{"compound": "orthorhombic Pca2_1 Hf₀.₅Zr₀.₅O₂:Ca (3.12% of cation sites) with compensating vacancies on 1.56% and additional uncompensated vacancies on 3.12% of the O sites", "system": "no applied stress, random alloy modelled by one Zr₁₆Hf₁₅CaO₆₁ SQS, single-domain, axis convention: 1 the longest axis, 3 parallel to P on the fluorite-referenced branch", "method": "r2SCAN+rVV10", "remark": "not checked against measurements", "elastic constant C44 [GPa]": 84, "elastic constant C55 [GPa]": 83, "elastic constant C66 [GPa]": 116}
{"compound": "amorphous HfO₂ with 6.7 OH per 100 Å² of surface", "system": "dimethylbis(methylcyclopentadienyl)hafnium adsorbed on a full inhibitor layer of acetic acid (bound by AcOH + OH* → C2H3O2* + H2O; 6.7 per nm²), lateral cell area: 1.19 nm²", "method": "transition-state theory on HSE06-D3(BJ)//r2SCAN+rVV10", "remark": "not checked against measurements; one patch of a glass that a learned potential made; with estimated vibrations", "Arrhenius activation energy of molecular desorption at 250 °C [eV]": 0.75, "log10[k_des,mol (s⁻¹)] at 150 °C": 9.4, "log10[k_des,mol (s⁻¹)] at 250 °C": 11.1, "log10[k_des,mol (s⁻¹)] at 350 °C": 12.3}
{"compound": "gaseous CrF3", "system": "name: chromium trifluoride", "method": "binary-encounter-Bethe (BEB) theory on Hartree-Fock orbitals with an ωB97M-V threshold", "remark": "not checked against measurements; Hartree-Fock's electronic state may differ from DFT's", "peak electron-impact TICS [Å²]": 5.58, "energy of the electron-impact ionisation cross-section maximum [eV]": 128}
{"compound": "model 2 of the a-SiO₂/a-InGaZnO₄ interface with a nearby O vacancy and added H", "system": "d_int = 5.7 Å (in a-SiO₂, from interface #2)", "method": "r²SCAN", "remark": "one site in one model; the passivant doesn't stay bonded at the defect; its depth differs with its charge; not checked against measurements", "binding energy relative to interstitial H 5.0 Å into amorphous SiO₂, bound positive, Fermi level at the amorphous InGaZnO₄ valence band edge [eV]": 0.33}
{"compound": "interstitial C defect in the near-interface region of a SiO₂/4H-SiC(11-20) stack", "system": "0.9 Å into the amorphous SiO2 from interface 1, bonded to 1 C + 1 O at charge +2, bonded to 1 O at charge -2", "method": "TASK", "remark": "one site in one model; one charge is only metastable; includes a wider rearrangement of the stack; the defect moves or rebonds away from this site; the same calculation in HSE06 missed its lab check", "(+1/0) charge transition level above the VBM of 4H-SiC [eV]": -0.25}
{"compound": "gaseous Re(O)Me", "system": "name: methyloxorhenium", "method": "ωB97M-V//ωB97X-D3(BJ)", "remark": "the singlet is spin-contaminated, so the true gap is probably about twice this", "singlet–triplet electronic energy gap (E_S − E_T) [eV]": 0.30}
{"compound": "neutral Ar atom interacting with a neutral Mn atom in vacuum", "system": "most stable electronic state found, E = 0 for the dissociated atoms", "method": "scalar-relativistic Hartree-Fock", "remark": "not checked against measurements", "interaction potential at an internuclear distance of 0.5 Å [eV]": 898.5, "interaction potential at an internuclear distance of 0.6 Å [eV]": 528.1, "interaction potential at an internuclear distance of 0.7 Å [eV]": 306.9, "interaction potential at an internuclear distance of 0.8 Å [eV]": 183.3, "interaction potential at an internuclear distance of 0.9 Å [eV]": 118.0, "interaction potential at an internuclear distance of 1 Å [eV]": 80.95}
{"compound": "amorphous SiO₂ with 4.1 OH per 100 Å² of surface", "system": "reaction O-[C6H15Si]* + MoO2Cl2 → O-MoOCl2(O[C6H15Si])* at a full inhibitor layer of butyl(dimethylamino)dimethylsilane (bound by SiMe2(nBu)(NMe2) + H* → SiC6H15* + C2H7N; 2.1 per nm²), lateral cell area: 1.45 nm²", "method": "optB88-vdW//r2SCAN+rVV10", "remark": "not checked against measurements; one patch of a glass that a learned potential made; the slab has a lower form", "transition-state energy referenced to the reactants at infinite separation [eV]": 1.27, "surface reaction barrier starting from the adsorbed state [eV]": 1.95, "E(adsorbed products) − E(separated reactants) [eV]": -0.57}
{"compound": "gas-phase dissociative electron attachment e⁻ + Rh(acac)(chd) → Rh(chd) + acac⁻", "system": "acac: acetylacetonato, chd: 1,3-cyclohexadiene", "method": "r2SCAN-D4//ωB97X-D3(BJ)", "remark": "not checked against measurements", "thermodynamic threshold energy at 0 K [eV]": 1.99}
{"compound": "bare W(110) slab", "system": "reaction Hf(OtBu)4 → Hf(OtBu)3* + OtBu* (Hf(OtBu)4 = tetrakis(tert-butoxo)hafnium) at a full inhibitor layer of acetic acid (bound by AcOH → C2H3O2* + ½ H2; 7.4 per nm²), less one molecule per cell,, cell footprint 1.48 nm², gas pressure set to 10 Pa", "method": "transition-state theory on r2SCAN+rVV10", "remark": "not checked against measurements; from a constrained structure, not a true saddle; the final products' energy is unknown; the inhibitors move aside, over an unknown barrier; with estimated vibrations", "log₁₀ of the net reaction rate per surface site (s⁻¹) at 150 °C, side reactions ignored": -63.3, "log₁₀ of the net reaction rate per surface site (s⁻¹) at 250 °C, side reactions ignored": -52.6, "log₁₀ of the net reaction rate per surface site (s⁻¹) at 350 °C, side reactions ignored": -45.3}
{"compound": "the reaction HCOOH* → HCO* + OH* on Mo(110) precovered with 7.1 F per nm²", "system": "1.12 nm² cell", "method": "rev-vdW-DF2", "remark": "this method missed its lab check on clean surfaces' barriers; the layer rearranges into a higher form than its reference, and a lower one may exist; the barrier may be too high, as the path starts above the reactants' lowest state", "activation barrier relative to the adsorbed reactant [eV]": 0.48, "activation barrier for the back reaction starting from separately adsorbed products [eV]": 1.62}
{"compound": "the gas-phase reaction SiCl(OiPr)3 → SiCl(OiPr)2 + OiPr", "method": "a collision-limit estimate on PBE0-D3(BJ)", "remark": "not checked against measurements", "upper bound on log10(k∞/s⁻¹) at 200 °C": -33.2, "upper bound on log10(k∞/s⁻¹) at 300 °C": -23.7, "upper bound on log10(k∞/s⁻¹) at 400 °C": -17.1}
{"compound": "the gas-phase dissociation SiCl2BrI⁺ → SiCl2Br + I⁺", "method": "ωB97M-V//ωB97X-D3(BJ)", "remark": "not checked against measurements", "reaction energy for dissociation at 0 K [eV]": 3.58}
{"compound": "gas-phase reaction Ir(CO)3(NO) → Ir(CO)2(NO) + CO", "method": "CCSD(T)//PBE0-D3(BJ)", "remark": "not checked against measurements", "bond dissociation enthalpy, ΔH_298 [kJ/mol]": 113.2}
{"compound": "gaseous ICl2", "system": "name: iodine dichloride", "method": "binary-encounter-Bethe (BEB) theory on Hartree-Fock orbitals with an ωB97M-V threshold", "remark": "not checked against measurements; its ionization threshold is unsure", "Maxwellian-averaged ionization rate coefficient at an electron temperature of 2 eV [m³/s]": 2.3e-16, "Maxwellian-averaged ionization rate coefficient at an electron temperature of 3 eV [m³/s]": 2.2e-15, "Maxwellian-averaged ionization rate coefficient at an electron temperature of 5 eV [m³/s]": 1.5e-14, "Maxwellian-averaged ionization rate coefficient at an electron temperature of 10 eV [m³/s]": 8e-14}
{"compound": "dimerized (100) surface of Si₀.₅Ge₀.₅ with (2×1) periodicity and one hydrogen atom adsorbed on each dimer atom", "system": "surface Si atom (bonded to 2 Si and Ge, and to O of the adsorbate; 1.4 Å below the adsorbate-free surface's top heavy atom) beside reacted O2 (inserted into a surface Si-Si bond), at a coverage of 0.82/nm²", "method": "r2SCAN ΔSCF on r2SCAN+rVV10 geometries", "remark": "one random arrangement of the alloy; other products may be lower", "BE(Si 2p3/2) relative to E_vac of the surface prior to adsorption (single-line experimental calibration) [eV]": 104.71, "Si 2p3/2 core-level shift with respect to the substrate line [eV]": 0.75, "Si 2p3/2 CLS in the initial-state approximation, relative to the substrate peak [eV]": 0.43, "final-state component of the Si 2p3/2 CLS (referenced to the substrate line) [eV]": 0.32}
{"compound": "w-aluminum nitride", "system": "Al-on-N antisite defect, charge-state-specific ground-state geometry", "method": "DD-r2SCAN", "remark": "not checked against measurements", "(−/0) acceptor level above the valence band [eV]": 4.66, "pressure coefficient of ε(0/-1) − E_V [meV/GPa]": 12, "pressure coefficient of the depth of the (0/-1) charge transition level below the conduction band edge [meV/GPa]": 32}
{"compound": "O vacancy near the interface of amorphous HfO₂ on monolayer WSe₂", "system": "distance to interface 2 = 1.5 Å, in a-HfO₂, Hf coordination number 3", "method": "HISS", "remark": "one site in one model; one charge is only metastable; a nearby site is lower; a lower state of another sort isn't counted; a lower structure may be missing; the same calculation in HSE06 missed its lab check", "CTL (+2/+1) referenced to the VBM of single-layer WSe₂ [eV]": 1.91}
{"compound": "cobalt disilicide", "space_group": "Fm-3m", "system": "free-standing (100) nanofilm (thickness 0.44 nm), atomic layers: 3, termination: Si on both faces", "method": "r²SCAN", "N(E_F) [states/(eV atom)]": 0.492}
{"compound": "gas-phase reaction Nb(NEt2)5 → NbH(NEt2)4 + EtN=CHMe", "method": "PBE0-D3(BJ)", "remark": "not checked against measurements", "single-step enthalpy barrier at 298 K [kJ/mol]": 143.4, "activation entropy ΔS‡ at T = 298 K and p = 1 bar for a single step [J/(mol K)]": -3}
{"compound": "bare Ru(0001)", "system": "reaction Ru(tmm)(CO)3 → Ru(tmm)(CO)2* + CO* (Ru(tmm)(CO)3 = tricarbonyl(trimethylenemethane)ruthenium) at a full inhibitor layer of ethanethiol (bound by EtSH → C2H5S* + ½ H2; 6.3 per nm²), 1.57 nm² cell", "method": "r2SCAN+rVV10", "remark": "not checked against measurements; a spectator ligand has slipped on or left its metal; the inhibitors move aside, over an unknown barrier", "E(adsorbed products) − E(separated reactants) [eV]": 1.98}
{"compound": "homogeneous gas-phase protolytic reaction between NbF₅ and H₂O₂ producing Nb(OOH)F₄ and HF", "method": "ωB97X-D3(BJ)", "entropy of the singlet transition state relative to the separated reactants at 298 K and 1 bar [J/(mol K)]": -155.8, "ΔZPE‡ (singlet, relative to separated reactants) [kJ/mol]": -3.1}
{"compound": "gas-phase dissociative ionization e⁻ + BCl2(SMe) → BCl(SMe)⁺ + Cl + 2 e⁻", "method": "CCSD(T)//ωB97X-D3(BJ)", "remark": "not checked against measurements", "thermodynamic threshold energy at 0 K [eV]": 11.91}
{"compound": "bare Si(100) p(2×2) surface with tilted dimers", "system": "C atom (in CH3Cl2Si; bonded to 3 H and Si) of reacted SiMeCl3 (split into CH3Cl2Si (on Si) and Cl (on Si)), at a coverage of 0.85/nm²", "method": "r2SCAN+rVV10", "remark": "other products may be lower", "bonded C–H distance [Å]": 1.09, "bonded C–Si distance [Å]": 1.85, "height above the topmost non-hydrogen atom of the adsorbate-free surface [Å]": 3.1}
{"compound": "cubic boron arsenide", "system": "P replacing B, q = +2, n_def = 1 × 10²⁰ cm⁻³, no scattering by free carriers", "method": "r2SCAN + T-matrix and Boltzmann transport", "remark": "this method missed its lab check on dopants that give free carriers", "average phonon-defect scattering rate at 1.5 THz due to force-constant changes only [ns⁻¹]": 0.045, "average phonon-defect scattering rate at 2 THz due to force-constant changes only [ns⁻¹]": 0.17, "average phonon-defect scattering rate at 3 THz due to force-constant changes only [ns⁻¹]": 1.4, "average phonon-defect scattering rate at 4 THz due to force-constant changes only [ns⁻¹]": 13, "average phonon-defect scattering rate at 6 THz due to force-constant changes only [ns⁻¹]": 35, "average phonon-defect scattering rate at 8 THz due to force-constant changes only [ns⁻¹]": 14}
{"compound": "adsorbed copper cluster of 5 atoms on single-layer WSe₂", "system": "most stable 3D or vertical isomer", "method": "r2SCAN+rVV10", "minimum Cu-Cu interatomic distance in the cluster [Å]": 2.30, "distance to the nearest surface Se atom [Å]": 2.29, "cluster net charge from Bader analysis [e]": 0.24, "total Hirshfeld spin moment of the cluster [μ_B]": 0.7, "adhesion energy from a single-point free-cluster reference at the supported geometry (positive if bound) [eV]": 2.69}
{"compound": "amorphous gallium zinc oxide with an atomic Ga:Zn ratio of 2:1", "system": "O atom (bonded to 4 Ga; 3.64 Å from the defect) at interstitial H (charge -1; as a hydroxyl; nearest metals Ga at 2.4 Å, Ga at 2.4 Å, Ga at 2.5 Å, Ga at 2.5 Å and Ga at 2.6 Å)", "method": "r²SCAN", "remark": "such values missed their lab check; a learned potential made the glass; metals trap two of the electrons, and in HSE06 such forms are almost never as stable as charge +1", "¹⁷O quadrupole coupling C_Q (eQV_zz/h) [MHz]": 4.25, "electric-field-gradient (EFG) asymmetry η": 0.49}
{"compound": "α-In₂Se₃ bilayer whose upper layer (4-fold side up) shifts laterally from BaCcB to CbAaC over an AbBcA lower layer (4-fold side down)", "system": "under +4% biaxial strain, stacking listed bottom to top, anions in uppercase", "method": "rev-vdW-DF2", "remark": "not checked against measurements; rough, as the gap is nearly or fully closed; sensitive to the choice of valence shells; a change to the β form may be easier than sliding", "energy barrier for interlayer sliding [meV per unit cell]": 31.06, "areal sliding energy barrier [meV Å⁻²]": 2.015}
{"compound": "single Pd atom on freestanding 1H-phase MoS₂ monolayer with both S atoms removed from each of two neighbouring columns", "system": "at its adsorption site", "method": "r2SCAN+rVV10", "remark": "this method missed its lab check", "absolute out-of-plane displacement from the sheet mid-plane [Å]": 1.99}
{"compound": "β-Si₃N₄(0001) terminated with 6.0 NH₂/nm² and 6.0 NH/nm²", "system": "etch step (*N)2(*NH)SiF + FNO(g) → (*N)2SiF2 + *NH(NO) (FNO breaking the Si-N back bond (to *NH)), lateral cell area of 1.50 nm²", "method": "RPBE//r2SCAN+rVV10", "remark": "not checked against measurements", "adsorption energy of the unreacted molecule (negative = exothermic) [eV]": 0.17, "reaction energy referenced to the separated reactants [eV]": 1.85}
{"compound": "reaction Rh(NH₂)₃(g) → Rh(NH₂)₂(g) + NH₂(g)", "method": "ωB97M-V//ωB97X-D3(BJ)", "remark": "not checked against measurements", "D_0 [eV]": 2.70}
{"compound": "a free-standing (11-20) film of 3 cation layers cut from wurtzite (P63mc) GaN", "system": "bare", "method": "r2SCAN+rVV10", "remark": "not checked against measurements", "mean QTAIM charge of the cations in cation plane 1 from the surface (top and bottom averaged) [e]": 1.50, "mean QTAIM charge of the cations in cation plane 2 from the surface (top and bottom averaged) [e]": 1.62}